Calculated properties

At the DFT-r2SCAN level, Ni6Ge3Sb (Pmc2_1, No. 26) shows a net magnetic moment of 0.0 μB/atom. At the DFT-r2SCAN level, Tc3Zr4BaSb (Cmmm, No. 65) shows a volume of 24 Å³/atom. At the DFT-PBEsol level, Cu4LiGe (F-43m, No. 216) shows a computed band gap of 0.0 eV. According to DFT-HSE06, MoNaSeS (P-1, No. 2) has a computed band gap of 1.2 eV.